With r2SCAN meta-GGA, we obtain for the (311) face of rock-salt VN (terminated by half a plane of V, with N beneath) a tensile surface stress averaged over directions of 1.3 N/m.
Calculations on Te_Sb in RbSb2 [C2/m] (4i site at (0.43, 0, 0.18)) with HSE06 hybrid DFT yield a transition level above valence band (+1/0) of 0.41 eV, a transition level below conduction band (+1/0) of 0.47 eV, a transition level above valence band (0/-1) of 0.50 eV and a transition level below conduction band (0/-1) of 0.38 eV.
With r2SCAN+rVV10, we obtain for ordered InBr0.5Cl0.5 [Amm2] a formation energy of -0.9 eV/atom.
With DD-RSH-CAM, we obtain for H_i in Mg2In2Se5 [P-3m1] a transition level above valence band (+1/-1) of 1.66 eV and a transition level below conduction band (+1/-1) of 0.21 eV.
Calculations on the V_In–V_O complex in cubic In2O3 with HSE06 hybrid DFT (remark: the host may rearrange around v_In–v_O(+2)) yield a metastable transition level above valence band (+2/+1) of 1.61 eV and a metastable transition level below conduction band (+2/+1) of 0.99 eV.
Calculations on the (001) surface of Bi-IV [Cmce] (ending in half a plane of Bi over Bi) with r2SCAN+rVV10 yield a work function of 4.2 eV. In the lab, Bi (R-3m) shows a work function of 4.25 eV (photoelectric).
With r2SCAN with HSE06 band edges, we obtain for V_O in LaCO [C2/m] (remark: further charges may be stable) a transition level above valence band (+2/+1) of 2.98 eV and a transition level below conduction band (+2/+1) of 1.44 eV.
Calculations on N_O in ordered Mg0.2Zn0.8O [P3m1] (Wyckoff position 1b at (1/3, 2/3, 0.42)) with r2SCAN with HSE06 band edges yield a unpaired electrons (charge 0) of 1 and a unpaired electrons (charge -1) of 0.00.